Simulation summary

With ωB97M-V without VV10//ωB97X-D3(BJ), we obtain for gaseous TeOF4 (name: tetrafluorooxotellurium) (remark: not checked against measurements) a mean static electronic polarizability of 6.28 Å³.

With ωB97M-V without VV10//ωB97X-D3(BJ), we obtain for gaseous GaMe2(dmp) (name: (3-dimethylaminopropyl)dimethylgallium) (remark: not checked against measurements) a mean static electronic polarizability of 18.3 Å³.

With ωB97M-V without VV10//ωB97X-D3(BJ), we obtain for gaseous AsH2(OMe) (name: methoxyarsine) (remark: not checked against measurements) a mean static electronic polarizability of 7.47 Å³.

With ωB97M-V without VV10//ωB97X-D3(BJ), we obtain for gaseous Zr(OMe) (name: methoxozirconium) (remark: not checked against measurements) a mean static electronic polarizability of 20.1 Å³.

Calculations on gaseous RuOF3 (name: trifluorooxoruthenium) with ωB97M-V without VV10//ωB97X-D3(BJ) (remark: not checked against measurements) yield a mean static electronic polarizability of 6.15 Å³.

Calculations on gaseous Ir(dmae)2 (name: bis(2-dimethylaminoethoxo)iridium) with ωB97M-V without VV10//ωB97X-D3(BJ) (remark: not checked against measurements) yield a mean static electronic polarizability of 23.8 Å³.

With ωB97M-V without VV10//ωB97X-D3(BJ), we obtain for gaseous ReO3(OMe) (name: methoxotrioxorhenium) (remark: not checked against measurements) a mean static electronic polarizability of 9.34 Å³.

With ωB97M-V without VV10//ωB97X-D3(BJ), we obtain for gaseous RuH2 (name: ruthenium dihydride) (remark: not checked against measurements) a mean static electronic polarizability of 6.13 Å³.

Calculations on gaseous SiMe2(NHSiMe3) (name: dimethyl(trimethylsilylamido)silicon) with ωB97M-V without VV10//ωB97X-D3(BJ) (remark: not checked against measurements) yield a mean static electronic polarizability of 19.3 Å³.

Calculations on gaseous Te(NMe2)2 (name: bis(dimethylamido)tellurium) with ωB97M-V without VV10//ωB97X-D3(BJ) (remark: not checked against measurements) yield a mean static electronic polarizability of 16.2 Å³.

With ωB97M-V without VV10//ωB97X-D3(BJ), we obtain for gaseous CoHF (name: fluorohydridocobalt) (remark: not checked against measurements) a mean static electronic polarizability of 4.11 Å³.

With ωB97M-V without VV10//ωB97X-D3(BJ), we obtain for gaseous ZrCl3(O2CH) (name: trichloro(formato)zirconium) (remark: not checked against measurements) a mean static electronic polarizability of 14.5 Å³.

With ωB97M-V without VV10//ωB97X-D3(BJ), we obtain for gaseous TaF4(OSiMe3) (name: tetrafluoro(trimethylsiloxo)tantalum) (remark: not checked against measurements) a mean static electronic polarizability of 15.4 Å³.

With ωB97M-V without VV10//ωB97X-D3(BJ), we obtain for gaseous Hf(NMe2)2(OH)2 (name: bis(dimethylamido)dihydroxohafnium) (remark: not checked against measurements) a mean static electronic polarizability of 17.8 Å³.

Calculations on gaseous GeF3(OH) (name: trifluoro(hydroxy)germane) with ωB97M-V without VV10//ωB97X-D3(BJ) (remark: not checked against measurements) yield a mean static electronic polarizability of 4.73 Å³.

Calculations on gaseous FeH(CO)2 (name: dicarbonylhydridoiron) with ωB97M-V without VV10//ωB97X-D3(BJ) (remark: not checked against measurements; a ground state's spin is unsure) yield a mean static electronic polarizability of 10.6 Å³.